DFT results

Calculations on BSe (boron monoselenide) (No. 42) with HSE06 yield a calculated least direct gap of 3.97 eV and a calculated band gap with spin-orbit coupling of 2.68 eV.

With r2SCAN, we obtain for RbKCdPb (No. 40) a calculated least direct gap of 0.49 eV and a calculated band gap with spin-orbit coupling of 0.30 eV.

Calculations on (H3O)In(HPO3)2 (P63mc) with HSE06 yield a calculated least direct gap of 5.92 eV and a calculated band gap with spin-orbit coupling of 5.92 eV.

Calculations on C16H24CaN6O10S4 (No. 2) with HSE06 yield a calculated least direct gap of 3.59 eV and a calculated band gap with spin-orbit coupling of 3.59 eV.